{"compound": "UMn2B2", "space_group": "I4/mmm", "method": "DFT (PBE)", "formation energy [eV/atom]": -0.3}
{"compound": "Na4Ge2Te5", "space_group": "P-1", "method": "r2SCAN+rVV10", "formation energy [eV/atom]": -0.7}
{"compound": "H3PO2Cl", "space_group": "No. 1", "method": "r2SCAN+D4", "formation energy [eV/atom]": -1.0}
{"compound": "ScCu5S4", "space_group": "No. 10", "system": "spin-paired calculation", "method": "r2SCAN meta-GGA", "formation energy [eV/atom]": -0.7}
{"compound": "OsCa2C", "space_group": "No. 71", "method": "r2SCAN+rVV10", "formation energy [eV/atom]": 0.1}
{"compound": "Th2Se3S", "space_group": "No. 4", "method": "r2SCAN+rVV10", "formation energy [eV/atom]": -2.1}
{"compound": "TlCl", "space_group": "No. 194", "method": "r2SCAN meta-GGA", "formation energy [eV/atom]": -1.2, "experiment": "TlCl (Pm-3m): formation enthalpy = -49.37 kcal/mol (298 K)"}
{"compound": "Co2KSe2", "space_group": "No. 139", "method": "r2SCAN+rVV10", "formation energy [eV/atom]": -0.6}
{"compound": "PtCa", "space_group": "No. 63", "system": "spin-paired calculation", "method": "DFT (PBE)", "formation energy [eV/atom]": -0.9}
{"compound": "La3SnSe3", "space_group": "I4/mmm", "method": "r2SCAN+rVV10", "formation energy [eV/atom]": -2.0}
{"compound": "L21 InAu2Sm", "method": "DFT (PBE)", "formation energy [eV/atom]": -0.7}
{"compound": "ZrO2", "space_group": "No. 164", "method": "HSE06+D3", "formation energy [eV/atom]": -3.3, "experiment": "ZrO2 (baddeleyite, P21/c): formation enthalpy = -258.2 kcal/mol"}